Computed values

DFT-r2SCAN gives a Ga atom (bonded to 4 O; 2.46 Å from the defect) at interstitial H (charge -1; as a hydroxyl; nearest metals Ga at 2.5 Å, Zn at 2.7 Å, In at 2.8 Å, In at 3.1 Å and In at 3.1 Å) in amorphous InGaZnO4 of low density (4.75 g/cm³) (remark: such values missed their lab check; a learned potential made the glass; metals trap two of the electrons, and in HSE06 such forms are almost never as stable as charge +1; includes a lasting rearrangement of the glass) a ⁷¹Ga quadrupolar coupling constant C_Q of -19.5 MHz and a η (EFG) of 0.56.

LAK on r2SCAN geometries gives a Ga atom (bonded to 5 O; 3.79 Å from the defect) at an O vacancy (charge 0; the missing O was bonded to 2 Ga and 2 Zn; nearest metals Ga at 1.5 Å, Ga at 1.7 Å, Zn at 2.5 Å, Zn at 2.6 Å and Ga at 3.3 Å) in a-GaZnO (Ga:Zn = 5:1) (remark: such values missed their lab check; a learned potential made the glass) a ⁷¹Ga quadrupolar coupling constant C_Q of 10.3 MHz.

DFT-r2SCAN gives a Ga atom (bonded to 4 O; 2.47 Å from the defect) at interstitial H (charge +1; as a hydroxyl; nearest metals Ga at 2.5 Å, Zn at 2.6 Å, Zn at 2.6 Å, Zn at 2.7 Å and Zn at 2.7 Å) in amorphous In-Ga-Zn oxide (In:Ga:Zn = 1:3:2) (remark: such values missed their lab check; a learned potential made the glass) a ⁷¹Ga quadrupolar coupling constant C_Q of 20.6 MHz and a η (EFG) of 0.42.

HSE06 on r2SCAN geometries predicts that a Ga atom (bonded to 4 O; 3.80 Å from the defect) at interstitial H (charge +1; as a hydroxyl; nearest metals Ga at 2.3 Å, Ga at 2.3 Å, Ga at 2.8 Å, Ga at 2.8 Å and Ga at 3.2 Å) in Ga<sub>2</sub>O<sub>3</sub> with an amorphous structure (remark: such values missed their lab check; a learned potential made the glass) has a ⁷¹Ga quadrupolar coupling constant C_Q of 20.6 MHz.